DFT results

With r2SCAN, we obtain for YRh2Al2 (I4/mmm) a C33 of 173.4 GPa, a C44 of 32.32 GPa, a ν_H of 0.399, a speed of sound (longitudinal, polycrystalline) of 5.060 km/s, a transverse sound velocity v_t of the polycrystalline aggregate of 2.078 km/s and a θ_D from the mean sound velocity of 268.8 K.

With r2SCAN, we obtain for Bi1 H1 In1 Rb1 (P3m1) (cell parameters taken from RbGaBiH) a C33 of 32.18 GPa, a C44 of 18.61 GPa, a ν_H of 0.300, a speed of sound (longitudinal, polycrystalline) of 2.992 km/s, a transverse sound velocity v_t of the polycrystalline aggregate of 1.600 km/s and a θ_D from the mean sound velocity of 175.6 K.

Calculations on Bi3 Ca7 O2 (I4/mmm) with PBEsol yield a C33 of 40.52 GPa, a C44 of 27.05 GPa, a ν_H of 0.274, a speed of sound (longitudinal, polycrystalline) of 3.763 km/s, a transverse sound velocity v_t of the polycrystalline aggregate of 2.099 km/s and a θ_D from the mean sound velocity of 239.4 K.

Calculations on Ba1 Fe1 O6 Te1 (P312) with r2SCAN yield a C33 of 126.5 GPa, a C44 of 37.04 GPa, a highest spin moment of any atom of 1.814 μ_B, a ν_H of 0.309, a speed of sound (longitudinal, polycrystalline) of 5.585 km/s and a transverse sound velocity v_t of the polycrystalline aggregate of 2.937 km/s.

Calculations on Pt2Pd3 (I4/mmm) with PBEsol yield a C33 of 288.9 GPa, a C44 of 82.31 GPa, a ν_H of 0.377, a speed of sound (longitudinal, polycrystalline) of 4.498 km/s, a transverse sound velocity v_t of the polycrystalline aggregate of 2.000 km/s and a θ_D from the mean sound velocity of 274.3 K.

Calculations on Mo2 W5 (R-3m) (cell parameters taken from Ta₂W₅) with PBEsol yield a C33 of 418.6 GPa, a C44 of 140.4 GPa, a ν_H of 0.292, a speed of sound (longitudinal, polycrystalline) of 5.191 km/s, a transverse sound velocity v_t of the polycrystalline aggregate of 2.815 km/s and a θ_D from the mean sound velocity of 370.0 K.

Calculations on Au4 Nb1 Zn3 (P4/mmm) with r2SCAN yield a C33 of 169.8 GPa, a C44 of 67.63 GPa, a ν_H of 0.374, a speed of sound (longitudinal, polycrystalline) of 3.822 km/s, a transverse sound velocity v_t of the polycrystalline aggregate of 1.713 km/s and a θ_D from the mean sound velocity of 228.0 K.

With r2SCAN, we obtain for Cl6 Ni1 Ra1 (R-3m) a C33 of 73.81 GPa, a C44 of 10.02 GPa, a ν_H of 0.318, a speed of sound (longitudinal, polycrystalline) of 3.191 km/s, a transverse sound velocity v_t of the polycrystalline aggregate of 1.649 km/s and a θ_D from the mean sound velocity of 187.7 K.